{"formula": "(111) surface of aluminum, initially bare, with 29.0 hydrogen atoms added per square nanometer", "case": "recoil ejection of Al from the surface, kick along the outward normal to the Al atom, which has 6 Al-H and 1 Al-Al bonds to the surface and lies 1.93 Å below the highest atom, 0.83 nm² cell at 0 K", "xc": "r²SCAN+rVV10 on r²SCAN geometries", "remark": "the same calculation in r2SCAN missed its lab check on differences between elements' cohesive energies", "ΔE for removal of neutral Al to infinity (all atoms frozen) [eV]": 7.66}
{"formula": "α-cristobalite SiO2(101) with 4.9 F per nm², then modified (O replaced by 2 F: 3.7 per nm²)", "case": "recoil ejection of OSiF3 from the surface, COM kick to OSiF3 along the outward normal, 1 O-Si bond to slab, group's O at depth 2.54 Å from topmost atom, A_cell = 1.63 nm², T = 0 K", "xc": "RPBE on r²SCAN geometries", "remark": "not checked against measurements", "energy cost of removing a neutral OSiF3 group with both fragment and surface held rigid [eV]": 5.62}
{"formula": "initially bare W(110), then modified (added O: 4.7 per nm²)", "case": "recoil ejection of W from the surface, kick along the outward normal to the W atom, which has 10 W-W and 2 W-O bonds to the surface and lies 1.15 Å below the highest atom, 0.85 nm² cell at 0 K", "xc": "r²SCAN+rVV10 on r²SCAN geometries", "remark": "the same calculation in r2SCAN missed its lab check on differences between elements' cohesive energies; the free atom's calculated spin isn't the real one's", "ΔE for removal of neutral W to infinity (all atoms frozen) [eV]": 11.39}
{"formula": "monolayer of MoS2 with S replaced by O at 0.7 per nm²", "case": "recoil ejection of Mo from the surface, kick along the outward normal to Mo, 5 Mo-S and 1 Mo-O bonds to the surface, 1.63 Å below the highest atom, 1.40 nm² cell at 0 K", "xc": "r²SCAN", "remark": "not checked against measurements", "ΔE for removal of neutral Mo to infinity (all atoms frozen) [eV]": 13.77}
{"formula": "bare Ni(110)", "case": "recoil ejection of Ni from the surface, kick along the outward normal to the Ni atom, which has 7 Ni-Ni bonds to the surface and is outermost, 0.68 nm² cell at 0 K", "xc": "r²SCAN", "remark": "this method missed its lab check on differences between elements' cohesive energies", "ΔE for removal of neutral Ni to infinity (all atoms frozen) [eV]": 5.14}
{"formula": "initially bare MgO(100), with O replaced by 2 F at 0.7 per nm²", "case": "recoil ejection of MgF from the surface, MgF (bridging ligands included) kicked normal to and out of the surface, 4 Mg-O, 1 Mg-F and 1 F-Mg bonds to the surface, Mg lying 1.41 Å below the top atom, 1.41 nm² lateral cell, 0 K", "xc": "HSE06 on r²SCAN geometries", "remark": "not checked against measurements", "energy cost of removing a neutral MgF group with both fragment and surface held rigid [eV]": 9.23}
{"formula": "α-Al2O3(0001), initially bare, with O replaced by 2 F at 7.3 per nm²", "case": "recoil ejection of AlF from the surface, outward normal recoil direction for the entire AlF unit, held by 1 Al-O and 2 Al-F bonds to the surface, Al 0.88 Å below the uppermost atom, 1.37 nm² slab at 0 K", "xc": "PBEsol on r²SCAN geometries", "remark": "not checked against measurements", "energy cost of removing a neutral AlF group with both fragment and surface held rigid [eV]": 11.38}
{"formula": "(100) surface of molybdenum, initially bare, with 7.6 nitrogen atoms added per square nanometer", "case": "recoil ejection of Mo from the surface, outward normal recoil of Mo (9 Mo-Mo, 4 Mo-N surface bonds, depth 0.35 Å below the top atom), cell area 0.79 nm², 0 K", "xc": "r²SCAN", "remark": "this method missed its lab check on differences between elements' cohesive energies", "ΔE for removal of neutral Mo to infinity (all atoms frozen) [eV]": 7.53}
{"formula": "hydroxylated monoclinic HfO2(001), with 7.6 bridging OH per nm², then modified (OH replaced by F: 0.9 per nm²)", "case": "recoil ejection of Hf from the surface, kick along the outward normal to the Hf atom, which has 5 Hf-O and 1 Hf-F bonds to the surface and lies 1.75 Å below the highest atom, 1.06 nm² cell at 0 K", "xc": "RPBE on r²SCAN geometries", "remark": "not checked against measurements", "ΔE for removal of neutral Hf to infinity (all atoms frozen) [eV]": 22.47}
{"formula": "(111) surface of copper, initially bare, with 9.1 chlorine atoms added per square nanometer", "case": "recoil ejection of Cl from the surface, Cl recoil perpendicular to and away from the surface, outermost site, 3 Cl–Cu surface bonds, cell area 0.66 nm², 0 K", "xc": "r²SCAN+rVV10 on r²SCAN geometries", "remark": "the same calculation in r2SCAN missed its lab check on differences between elements' cohesive energies", "ΔE for removal of neutral Cl to infinity (all atoms frozen) [eV]": 2.89}
{"formula": "bare wurtzite ZnO(10-10) after O → 2 F substitution at 4.5 nm⁻²", "case": "recoil ejection of ZnF from the surface, ZnF (bridging ligands included) kicked normal to and out of the surface, 1 Zn-O, 4 Zn-F and 1 F-Zn bonds to the surface, Zn lying 0.88 Å below the top atom, 1.34 nm² lateral cell, 0 K", "xc": "HSE06 on r²SCAN geometries", "remark": "not checked against measurements", "energy cost of removing a neutral ZnF group with both fragment and surface held rigid [eV]": 8.70}
{"formula": "surface-fluorinated bixbyite In2O3(111), 3.4 bridging F nm⁻²", "case": "recoil ejection of F from the surface, 1.78 nm² cell at 0 K, topmost F with 2 F-In bonds to the surface, kick at 50° from the outward normal and a random open azimuth", "xc": "HSE06 on r²SCAN geometries", "remark": "not checked against measurements", "ΔE for removal of neutral F to infinity (all atoms frozen) [eV]": 5.11}
{"formula": "diamond(100)-(2×1), with one H on each dimer atom", "case": "recoil ejection of H from the surface, kick along the outward normal to the H atom, which has 1 H-C bond to the surface and is outermost, 1.01 nm² cell at 0 K", "xc": "HSE06 on r²SCAN geometries", "remark": "the same calculation in r2SCAN missed its lab check on differences between elements' cohesive energies", "ΔE for removal of neutral H to infinity (all atoms frozen) [eV]": 4.70}
{"formula": "HF-modified H:Si0.5Ge0.5(100)-(2×1) (3.3 added HF/nm², originally one H per dimer atom)", "case": "recoil ejection of SiHF from the surface, entire SiHF fragment knocked perpendicularly away from the surface, initially held by 2 Si–Ge bonds with its Si atom 3.13 Å lower than the highest atom, lateral cell area 1.22 nm², 0 K", "xc": "PBEsol on r²SCAN geometries", "remark": "not checked against measurements", "energy cost of removing a neutral SiHF group with both fragment and surface held rigid [eV]": 4.02}